[DFT-r2SCAN] ScRh3Tl2 (P-3m1): bulk modulus B_0 = 157 GPa